Q: What does r2SCAN meta-GGA give for Cu3P [P-3m1]?
A: The λ_dip (reflectance) is 400 nm and the reflectivity at the dip wavelength is 41 %.

Q: What does r2SCAN meta-GGA give for ZnTa2O6 (zinc tantalate) [Imm2, No. 44]?
A: The electric field gradient (EFG) Vzz at zinc nuclei is -2.46 ×10²¹ V/m², the asymmetry parameter of the electric field gradient at Zn is 0.18, the absolute value of the nuclear quadrupole coupling constant of zinc is 7.26 MHz, the highest ν_NQR(Zn) is 2.16 MHz, the electric field gradient (EFG) Vzz at tantalum nuclei is -10.5 ×10²¹ V/m² and the asymmetry parameter of the electric field gradient at Ta is 0.73.

Task: estimate the r2SCAN+rVV10 result for Ba2PH [P21/c].
Answer: energy separation between the two highest valence bands 0.20 eV

Q: What does r2SCAN+rVV10 give for C4H6O3 [P21/c]?
A: The effective hole mass parallel to a is 2.0 m₀ and the b-axis hole effective mass is 16 m₀.

Q: What does r2SCAN shifted to the HSE06 gap give for NdZnAsO [P4/nmm, No. 129] (remark: 4f levels left out)?
A: The calculated absorption threshold measured from the band-gap energy is 1.22 eV, the direct optical absorption onset E_onset at 10 μm⁻¹ is 3.24 eV, the α_dir(589 nm) is 0.050 per μm and the ideal solar cell efficiency η (thickness L = 0.5 μm, direct absorption) is 4.6 %.

Task: estimate the r2SCAN meta-GGA result for Ti2CrNi [Fm-3m, No. 225].
Answer: mean Bader charge on titanium atoms 1.15 e, mean Bader charge on chromium atoms -0.76 e and mean Bader charge on nickel atoms -1.55 e

Q: What does r2SCAN meta-GGA give for La4CoAg3 [P4/mmm]?
A: The second-order elastic constant C11 is 71.0 GPa, the second-order elastic constant C12 is 37.2 GPa, the second-order elastic constant C13 is 48.4 GPa, the second-order elastic constant C33 is 79.6 GPa, the second-order elastic constant C44 is 23.5 GPa and the second-order elastic constant C66 is 22.4 GPa.

Q: What does r2SCAN meta-GGA give for Ba8Ru3N8 [C2/m, No. 12]?
A: The Ba 5p orbital occupancy per atom is 6.0, the occupied Ba 5p band center relative to the Fermi level is -13.90 eV, the Ru 4d orbital occupancy per atom is 6.5, the occupied Ru 4d band center relative to the Fermi level is -3.81 eV, the N 2p orbital occupancy per atom is 4.3 and the occupied N 2p band center relative to the Fermi level is -3.71 eV.

Q: What does r2SCAN+rVV10 give for Ca4Rh2CuZn [P-6m2, No. 187]?
A: The mean Bader basin volume V_Bader of Ca is 25.5 Å^3, the mean Bader basin volume V_Bader of Rh is 35.7 Å^3, the mean Bader basin volume V_Bader of Cu is 22.6 Å^3 and the mean Bader basin volume V_Bader of Zn is 22.4 Å^3.

Q: What does r2SCAN meta-GGA give for Ba2SrAg3O6 [P4/mmm]?
A: The ε2^inter(3 eV) is 1.4 and the ε2^inter(5 eV) is 2.1.

Task: estimate the r2SCAN+rVV10 shifted to the HSE06 gap result for C12H26Br2CaN6O8 [P-1, No. 2].
Answer: 589 nm refractive index along an indicatrix axis inclined at 29° to b 1.57, refractive index at 33° from [001] at a wavelength of 589 nm 1.69 and refractive index at 589 nm in a direction 42° from the a axis 1.72

Task: estimate the r2SCAN meta-GGA result for Ba2SrPd2 [P4/mbm, No. 127].
Answer: lightness (L*) 75, CIELAB a* (+ red, − green) -5, color parameter b* 4 and C*ab 7

Q: What does r2SCAN meta-GGA give for Hf2MnZn6 [P-3m1, No. 164]?
A: The density of electronic states at εF is 0.53 per eV per atom.

Task: estimate the r2SCAN+rVV10 result for TiAsSe4 [C2/m].
Answer: R(450 nm) 34 %, R(550 nm) 37 %, R(633 nm) 38 % and R(650 nm) 38 %

Q: What does r2SCAN+U+rVV10 give for Cr(BF4)Cl [C2/m, No. 12]?
A: The electric field gradient (EFG) Vzz at chromium nuclei is -4.49 ×10²¹ V/m², the asymmetry parameter of the electric field gradient at Cr is 0.39, the absolute value of the nuclear quadrupole coupling constant of chromium is 16.3 MHz, the highest ν_NQR(Cr) is 8.34 MHz, the electric field gradient (EFG) Vzz at boron nuclei is -0.67 ×10²¹ V/m² and the asymmetry parameter of the electric field gradient at B is 0.91.

Q: What does r2SCAN+rVV10 give for CsYTe4 [P4/nbm, No. 125]?
A: The mean Bader basin volume V_Bader of Cs is 40.7 Å^3, the mean Bader basin volume V_Bader of Y is 16.4 Å^3 and the mean Bader basin volume V_Bader of Te is 40.2 Å^3.